First-principles data

Sb2NiCS2 in Cm was studied in PBEsol+DMFT, where its calculated VBM–CBM gap equals 0.00 eV.
Within HSE, Ta4RhCo in P4/mcc is found to have a calculated VBM–CBM gap of 0.00 eV.
Within HSE, a (110) slab of ordered Sr0.5Ca0.5Ga in Amm2 (9.1 Å slab) is found to have a calculated VBM–CBM gap of 0.00 eV.
Within HSE12, Pb2CdS3 in Cmcm is found to have a calculated VBM–CBM gap of 1.29 eV.
The (11-20) surface of NaGeBiTe3 in P3m1 (6.5 Å film) was studied in GGA-PBEsol, where its calculated VBM–CBM gap equals 0.56 eV.
MgYScPd3 in I4/mmm was studied in GGA-PBEsol, where its calculated VBM–CBM gap equals 0.00 eV.
Within GGA-PBEsol, a (010) film of Ag5Sn (about 9 Å thick ({110} on the underlying cubic axes)) is found to have a calculated VBM–CBM gap of 0.00 eV.
Within mBEEF, LaZrAs in P4/nmm is found to have a calculated VBM–CBM gap of 0.00 eV.
Within HSE, a (10-10) slab of Pt8Ag in P-31m (8.3 Å slab) is found to have a calculated VBM–CBM gap of 0.00 eV.
Within GGA-PBEsol, a (010) slab of PtSn2 in P21/c (9.9 Å slab) is found to have a calculated VBM–CBM gap of 0.00 eV.
ZrTiCu in P4/nmm was studied in HSE, where its calculated VBM–CBM gap equals 0.00 eV.
A (001) slab of TiTaB3 in Cmcm (9.2 Å slab) was studied in r2SCAN+SOC, where its calculated VBM–CBM gap equals 0.00 eV.